Computed values

Within DFT-r2SCAN, YSc4GaN6 in Cmmm, No. 65 (+0.8% biaxial strain in the (010) plane) is found to have a volume per atom of 11.9 Å^3/atom.
Within PBE+D3, BeCd2ZnSe4 in Pm, No. 6 is found to have a conduction-band effective mass of 0.11 m0.